Calculated properties

HSE06 on r2SCAN+rVV10 geometries gives wurtzite GaN alloyed with Be and Zr at 8.33% and 8.33% of the cation sites, respectively (cell and ions relaxed to zero stress, single Ga40Be4Zr4N48 SQS cell) (remark: this method missed its lab check) a theoretical electronic band gap (counting any defect levels) of 3.24 eV.
DFT-r2SCAN predicts that an O atom (bonded to 3 Ga; 3.20 Å from the defect) at interstitial H (charge +1; as a hydroxyl; nearest metals Ga at 2.4 Å, Ga at 2.7 Å, In at 2.8 Å, In at 2.8 Å and In at 2.8 Å) in a-In-Ga-O (cation ratio In:Ga = 1:1) (remark: not checked against measurements; a learned potential made the glass; without the cell's charged background, about 0.2 eV higher per unit of positive charge; with the core hole its sign may differ) has an initial-state contribution to the O 1s binding energy shift from the average over O atoms in the defect-free film of 0.39 eV and an initial-state O 1s core-level binding energy shift relative to the same atom in the defect-free structure of -0.01 eV.
r2SCAN with HSE06 band edges predicts that a Nb-on-B substitution in Al7BN8 in #8 (ordered alloy, under the most favorable growth conditions for the defect, Δμ_Nb = -0.81 eV and Δμ_B = -0.9 eV relative to the elemental phases) (remark: the host itself is unstable; the chemical potentials are unsure; not converged with the cell's size; not checked against measurements) has a defect formation energy of the +2 charge state for EF at the valence band edge of -5.26 eV, a defect formation energy of the +1 charge state for EF at the valence band edge of -2.66 eV, a defect formation energy of the 0 charge state for EF at the valence band edge of 0.56 eV, a defect formation energy of the -1 charge state for EF at the valence band edge of 5.25 eV, a defect formation energy of the -2 charge state for EF at the valence band edge of 10.59 eV and a defect formation energy of the -3 charge state for EF at the valence band edge of 15.97 eV.
DFT-r2SCAN predicts that a Zn atom (bonded to 4 O; 2.35 Å from the defect) at interstitial H (charge +1; as a hydroxyl; nearest metals Zn at 2.3 Å, Zn at 2.3 Å, Zn at 2.6 Å, Zn at 2.9 Å and In at 3.0 Å) in amorphous In-Zn oxide (In:Zn = 1:1) (remark: such values missed their lab check; a learned potential made the glass) has a C_Q(⁶⁷Zn) of 18.6 MHz and an asymmetry ηQ of the quadrupole coupling tensor of 0.11.
DFT-PBEsol gives BaTiO3 in the perovskite structure with 1 Nd and 1 Al substituting for Ba and Ti, respectively, per 8 f.u. (single quasirandom supercell, fully relaxed at zero pressure, R3m phase, pseudocubic lattice parameters a ≤ b ≤ c) (remark: not checked against measurements) a cell length a of 3.956 angstrom, a unit cell parameter b of 3.956 angstrom, a c of 3.956 angstrom, a formula-unit volume of 61.89 Å^3, a ⟨B–X–B⟩ angle (B = octahedral cation, X = bridging anion) of 174.1 deg and a greatest deviation of any interaxial angle from 90° of 0.1 deg.
r2SCAN with HSE06 band edges + a polaron self-interaction correction predicts that an Er-on-Al substitution in rhombohedral AlF3 (remark: the host's gap may be too narrow; 4f levels left out) has a (1+/0) level relative to the valence band maximum of 1.85 eV and a donor ionization energy (1+/0) of 8.67 eV.
r2SCAN+rVV10 predicts that a Co atom (bonded to 4 C, and to N and 2 Ta of the surface) of intact adsorbed CoCp2 on distorted cubic TaN(100) without adsorbates (adsorbate coverage of 0.65 per nm²) (remark: the thin slab distorts; the surface is metastable, as it has a lower form; partly dissociated, with a bond stretched by over 18%) has a minimum Co–C bond length of 2.08 angstrom, a longest Co–C bond length of 2.33 angstrom, an adsorbate–surface Co–N bond length of 1.98 angstrom, a shortest Co–Ta bond length to the surface of 2.46 angstrom, a d_max(Co–Ta) to the surface of 2.51 angstrom and a vertical distance above the highest heavy atom of the adsorbate-free surface of 1.2 angstrom.
rev-vdW-DF2 with HSE06 band edges gives a Rh-on-Al substitution in Ga3AlP4 in #215 (chemically ordered alloy, elemental reservoirs (Δμi = 0 for all species)) (remark: not checked against measurements) a midgap formation energy of 2.34 eV and a ground-state defect charge for EF − EV = Eg/2 of -1 e.
rev-vdW-DF2 gives a bilayer of GaSe-type GaInSe2 (Se-Ga-In-Se from the bottom) on SnSe2 in AbC AbbA stacking (stacking sequence read from the bottom up, capital letters denote anions, lattice-matched by strain) (remark: not checked against measurements; sensitive to the choice of valence shells) an interlayer gap Δz between the interfacial atomic planes of 2.997 angstrom.
DFT-r2SCAN predicts that a H interstitial neighboring a H interstitial in sphalerite-type CdTe (charge 0, atom: Cd with 4 Te at 2.83 to 2.84 Å, 5.4 Å from the defect) has a ground-state partial charge on cadmium from Bader analysis of 0.60 e and a Bader charge difference Δq of Cd (defective minus pristine crystal) of 0.00 e.
r2SCAN+rVV10 on rescaled PBEsol geometries gives atomic carbon adsorbed on the (110) surface of RuAl in #221 ((5 4 -1) vicinal without reconstruction, 10.9 Å wide terraces separated by steps running along [1-11], C–C spacing 10.3 Å parallel to the steps) (remark: this method missed its lab check; run without spin, though a magnetic state may lie lower) a terrace-to-step segregation energy (lowest-energy site on each, positive for enrichment at steps) of 0.62 eV, a step energy change Δβ per unit length (C moved from terrace to step) of -60 meV/Å, a log₁₀(θ_step/θ_terrace) for the most favorable step and terrace sites in the dilute Boltzmann limit at 25 °C of 10.5, a log₁₀(θ_step/θ_terrace) for the most favorable step and terrace sites in the dilute Boltzmann limit at 200 °C of 6.6 and a log₁₀(θ_step/θ_terrace) for the most favorable step and terrace sites in the dilute Boltzmann limit at 400 °C of 4.7.
LAK on r2SCAN geometries gives GaSb (F-43m) with Sn on 3.12% of the Sb sites (5.5×10²⁰ cm⁻³) (periodic array of neutral dopants, at the undoped r2SCAN+rVV10 lattice, no spin-orbit coupling) (remark: not checked against measurements) a shift of the lowest split CBM level upon doping of 0.044 eV, a spectral weight of the lowest sublevel of the split CBM of 88 %, a doping-induced shift of the second-lowest level of the split conduction band edge of 0.255 eV and a spectral weight carried by the second-lowest level arising from the conduction-band-edge splitting of 11 %.